When Al₄MoTi₄ (P2/m, no. 10) is calculated with DFT-r2SCAN, the magnetic moment is 0.00 μB per atom.
When Cl₂CsIn (R3̄m, no. 166) is calculated with r2SCAN+rVV10, the magnetic moment is 0.00 μB per atom.
When BCu₃O₃ (R3̄c, no. 167) is calculated with DFT-r2SCAN, the magnetic moment is 0.00 μB per atom.
We ran DFT-r2SCAN on CsGaO2 (C2/c) and found that its magnetic moment is 0.00 μB per atom.
When Ba₃MgN (P6₃/mmc, no. 194) is calculated with r2SCAN+rVV10, the magnetic moment is 0.05 μB per atom.
We ran DFT-r2SCAN on MnVS2 (P63mc) and found that its magnetic moment is 0.00 μB per atom.
We ran DFT-PBE on O₂RbTm (R3̄m, no. 166) (remark: 4f moments left out) and found that its magnetic moment is 0.00 μB per atom.
We ran DFT-r2SCAN on PtYb (Pm3̄m, no. 221) and found that its magnetic moment is 0.19 μB per atom.
When Si3N4 (Pbam) is calculated with DFT-r2SCAN, the magnetic moment is 0.00 μB per atom.
We ran DFT-r2SCAN on Ga₃Li₂ (R3̄m, no. 166) and found that its magnetic moment is 0.00 μB per atom.
When CdHgSe₂ (P4̄m2, no. 115) is calculated with r2SCAN+rVV10, the magnetic moment is 0.00 μB per atom.
We ran DFT-r2SCAN on AgBAs2S5 (P2) and found that its magnetic moment is 0.00 μB per atom.